1. CuZnCr4O8 [I-4m2, #119], under biaxial strain of +3.6% in the (100) plane: MACE-MPA-0 (machine-learned potential) (remark: doubtful) ΔE vs. the undeformed cell 20.95 meV per atom, mean biaxial stress (tension positive) 8.793 GPa
2. SnGe2SiO8 [P2/m], +0.5% biaxial strain in the (001) plane: PBEsol ΔE vs. the undeformed cell 0.447 meV per atom, mean biaxial stress (tension positive) 1.726 GPa
3. Al4Sb3As [Amm2], +1.6% biaxial strain in the (001) plane: PBE+D3 ΔE vs. the undeformed cell 3.797 meV per atom, mean biaxial stress (tension positive) 1.324 GPa
4. ReO3-type tungstia, under biaxial strain of +1% in the (001) plane: r2SCAN ΔE vs. the undeformed cell 5.512 meV per atom, mean biaxial stress (tension positive) 6.667 GPa
5. FeCuIr4Se8 [F-43m, #216], uniaxially strained by +1% along [001], zero transverse strain: PET-OMat-S (machine-learned potential) (remark: not the ground state) ΔE vs. the undeformed cell 0.721 meV per atom, uniaxial stress (+ tensile, − compressive) 1.151 GPa
6. Li2HgGeO4 [C222_1, #20], -1.5% uniaxial deformation along [010]: PBE ΔE vs. the undeformed cell 0.716 meV per atom, uniaxial stress (+ tensile, − compressive) -1.127 GPa
7. TlSbPBr [R3m], +1.6% biaxial strain in the (0001) plane, other dimensions held: PET-OMAD-S (machine-learned potential) ΔE vs. the undeformed cell 3.191 meV per atom, mean biaxial stress (tension positive) 1.116 GPa
8. carbon [Fd-3m, #227], under biaxial strain of +1% in the (111) plane, other dimensions fixed: PBEsol ΔE vs. the undeformed cell 4.255 meV per atom, mean biaxial stress (tension positive) 12.26 GPa